{"formula": "NbRhP", "sg": "Pnma", "xc": "DFT-r2SCAN", "heat of formation [eV atom⁻¹]": -0.97}
{"formula": "(100) Ag2CdSiTe2Se2 surface", "sg": "C2", "xc": "r²SCAN+rVV10", "χ (semilocal DFT) [eV]": 4.03, "semi-local DFT ionization potential (IP) [eV]": 4.95}